{"compound": "monoclinic As3 Ga4 In4 P2 Sb3", "space_group": "C2", "method": "DFT-PBE", "In2Ga2PAs3–In2Ga2PSb3 mixing energy (Pmm2 endmembers as reference) [meV per atom]": 10.49}